DFT results

MgSiO3 (001) (space group No. 12), 5.5 Å film / DFT (LDA) (remark: doubtful: it includes the strain energy of another functional's geometry) / surface energy σ 1.8 J/m2